{"compound": "platinum palladium nickel silicide PtPd2NiSi4", "space_group": "Pm", "method": "LAK", "electronic density of states near the Fermi level (within about 0.4 eV) [states/eV per atom]": 0.247}
{"compound": "titanium cobalt nickel silicide Ti3CoNi4Si4", "space_group": "Pm", "method": "LDA", "electronic density of states near the Fermi level (within about 0.4 eV) [states/eV per atom]": 0.741}